With harmonic transition-state theory on optB88-vdW//rev-vdW-DF2, we obtain for the reaction Al(iPr-amd)(CH3)2* → Al(CH3)2* + iPr-amd* on Al-terminated θ-CuAl2(001) (iPr-amd: N,N'-diisopropylacetamidinate) (remark: the same calculation in rev-vdW-DF2 missed its lab check on barriers) a log10 of the reaction probability per collision from the gas (300 °C) of -0.4.
Calculations on the H₂O* → OH* + H* step on the (111) facet of Ir precovered with 1.9 hfac per nm² (1.61 nm² cell, hfac: hexafluoroacetylacetonate) with harmonic transition-state theory on rev-vdW-DF2 (remark: this method missed its lab check on clean surfaces' barriers; the layer rearranges into a higher form than its reference, and a lower one may exist; any barrier to entering the layer is left out) yield a log10 of the reaction probability per collision from the gas (300 °C, if the layer doesn't block it) of -4.3.
Calculations on the elementary step SiH(CH₃)₃* → SiH(CH₃)₂* + CH₃* on the Ru(0001) surface precovered by acetylacetonate (2.5 per nm²) (1.59 nm² cell, acac: acetylacetonate) with harmonic transition-state theory on RPBE//rev-vdW-DF2 (remark: the saddle has no imaginary mode on a rigid slab; any barrier to entering the layer is left out; DFT didn't follow the whole path; an earlier saddle may be higher; may be too fast, as any rise to the separated fragments isn't counted) yield a log10 of the reaction probability per collision from the gas (300 °C, if the layer doesn't block it) of -23.8.
With harmonic transition-state theory on r²SCAN+rVV10//rev-vdW-DF2, we obtain for the reaction Rh(CH2CHCH2)(CO)2* → Rh(CO)2* + CH2CHCH2* on Si-terminated MnP-type RhSi(011) (axes b < a < c) precovered with 7.6 Cl per nm² (1.58 nm² of surface per periodic cell) (remark: the same calculation in rev-vdW-DF2 missed its lab check on clean surfaces' barriers; the barrier may be too high, as the path starts above the reactants' lowest state; the layer rearranges into a higher form than its reference, and a lower one may exist; may be too fast, as any rise to the separated fragments isn't counted) a log10 of the reaction probability per collision from the gas (300 °C, if the layer doesn't block it) of -0.9.
Calculations on the cleavage of one H atom from adsorbed SiH₃I to form SiH₂I* and H* on the Sc/Si termination of ScSi(010) (axes chosen so that c < a < b) with harmonic transition-state theory on r²SCAN+rVV10//rev-vdW-DF2 (remark: the same calculation in rev-vdW-DF2 missed its lab check on barriers; the path may rise further; the barrier may be far too high, as the path may not begin at the reactant's lowest pose; it probably has a faster way to split; only an estimate, as no saddle converged) yield a log10 of the reaction probability per collision from the gas (300 °C) of 0.0.
Calculations on the reaction AlH(CH3)2* → AlH(CH3)* + CH3* on Al/Ir-terminated IrAl(110) precovered with 7.8 CH3 per nm² (1.02 nm² cell) with harmonic transition-state theory on r²SCAN+rVV10//rev-vdW-DF2 (remark: the same calculation in rev-vdW-DF2 missed its lab check on clean surfaces' barriers; the saddle has no imaginary mode on a rigid slab; the surface itself rearranges; the layer rearranges into a higher form than its reference, and a lower one may exist; any barrier to entering the layer is left out) yield a log10 of the reaction probability per collision from the gas (300 °C, if the layer doesn't block it) of -16.4.
Calculations on the reaction MoH2Cp2* → MoH2(cyclo[CCHCHCHCH])(Cp)* + H* on Mo(110) with harmonic transition-state theory on r²SCAN+rVV10//rev-vdW-DF2 (remark: the same calculation in rev-vdW-DF2 missed its lab check on barriers; it probably has a faster way to split) yield a log10 of the reaction probability per collision from the gas (300 °C) of 0.0.
With harmonic transition-state theory on rev-vdW-DF2, we obtain for MoO₂Cl₂* → MoOCl₂* + O* on the Si-terminated tetragonal MoSi₂(112) surface with 4.0 N(CH₃)₂/nm² preadsorbed (1.24 nm² of surface per periodic cell) (remark: this method missed its lab check on clean surfaces' barriers; the surface itself rearranges; any barrier to entering the layer is left out; may be too fast, as any rise to the separated fragments isn't counted) a log10 of the reaction probability per collision from the gas (300 °C, if the layer doesn't block it) of 0.0.
With harmonic transition-state theory on optB88-vdW//rev-vdW-DF2, we obtain for the reaction Ni(CH2CHCH2)(Cp)* → Ni(CH2CCH2)(Cp)* + H* on Ni-terminated δ-Ni2Si(100) (axes b < a < c) precovered with 5.7 CH3 per nm² (1.05 nm² of surface per periodic cell) (remark: the same calculation in rev-vdW-DF2 missed its lab check on clean surfaces' barriers; the layer rearranges into a higher form than its reference, and a lower one may exist; any barrier to entering the layer is left out; may be too fast, as any rise to the separated fragments isn't counted) a log10 of the reaction probability per collision from the gas (300 °C, if the layer doesn't block it) of -3.9.
With harmonic transition-state theory on optB88-vdW//rev-vdW-DF2, we obtain for SiH₃Cl* → SiH₃* + Cl* on CsCl-type RuSi(110), Ru/Si termination, 6.2 CO per nm² precoverage (0.97 nm² of surface per periodic cell) (remark: the same calculation in rev-vdW-DF2 missed its lab check on clean surfaces' barriers) a log10 of the reaction probability per collision from the gas (300 °C, if the layer doesn't block it) of -3.7.
With harmonic transition-state theory on rev-vdW-DF2, we obtain for dissociation of adsorbed SiH₂Cl₂ into SiH₂Cl* and Cl* on Si-terminated NiSi₂(111) bearing 5.2 CH₂CHCH₂ per nm² (1.15 nm² of surface per periodic cell) (remark: this method missed its lab check on clean surfaces' barriers; the layer has a lower arrangement that the search missed; the surface itself rearranges; the layer rearranges into a higher form than its reference, and a lower one may exist; the search may have missed a lower arrangement of the layer; the barrier may be too low, as DFT didn't follow the whole path) a log10 of the reaction probability per collision from the gas (300 °C, if the layer doesn't block it) of -13.7.
With harmonic transition-state theory on r²SCAN+rVV10//rev-vdW-DF2, we obtain for the elementary step HCHO* → CH₂* + O* on CH₂CHCH₂-covered Rh(111) with 3.0 preadsorbed CH₂CHCH₂ per nm² (1.01 nm² of surface per periodic cell) (remark: the same calculation in rev-vdW-DF2 missed its lab check on clean surfaces' barriers; any barrier to entering the layer is left out; the slab's lower magnetic state isn't used) a log10 of the reaction probability per collision from the gas (300 °C, if the layer doesn't block it) of -2.0.
Calculations on the reaction Co(tmeda)Cl2* → Co(tmeda)Cl* + Cl* on Co/Si-terminated CoSi(100) precovered with 14.1 Si per nm² (1.56 nm² cell, tmeda: tetramethylethylenediamine) with harmonic transition-state theory on r²SCAN+rVV10//rev-vdW-DF2 (remark: the same calculation in rev-vdW-DF2 missed its lab check on clean surfaces' barriers; the surface itself rearranges; the energy of spin polarization is rev-vdW-DF2's; the slab's lower magnetic state isn't used; may be too fast, as any rise to the separated fragments isn't counted) yield a log10 of the reaction probability per collision from the gas (300 °C) of 0.0.
With harmonic transition-state theory on optB88-vdW//rev-vdW-DF2, we obtain for the reaction AlCl3* → AlCl2* + Cl* on Al-terminated Al3Ta(110) precovered with 8.6 Cl per nm² (1.4 nm² cell) (remark: the same calculation in rev-vdW-DF2 missed its lab check on clean surfaces' barriers; the layer has a lower arrangement that the search missed; the barrier may be far too high, as the path may not begin at the reactant's lowest pose; the surface itself rearranges; may include a further rebuilding of the surface; no saddle, and the path may rise further; may be too fast, as any rise to the separated fragments isn't counted) a log10 of the reaction probability per collision from the gas (300 °C, if the layer doesn't block it) of -16.7.
With harmonic transition-state theory on RPBE//rev-vdW-DF2, we obtain for the reaction Al(CH3)2Cl* → Al(CH3)2* + Cl* on Al/Rh-terminated RhAl(110) precovered with 5.9 Cl per nm² (1.01 nm² cell) (remark: only an estimate, as no saddle converged; may be too fast, as any rise to the separated fragments isn't counted) a log10 of the reaction probability per collision from the gas (300 °C, if the layer doesn't block it) of -18.4.
Calculations on dissociation of adsorbed SiH₃CH₃ into SiH₂CH₃* and H* on Si-terminated CoSi₂(111) bearing 3.6 CO per nm² (1.12 nm² of surface per periodic cell) with harmonic transition-state theory on RPBE//rev-vdW-DF2 (remark: any barrier to entering the layer is left out) yield a log10 of the reaction probability per collision from the gas (300 °C, if the layer doesn't block it) of -10.5.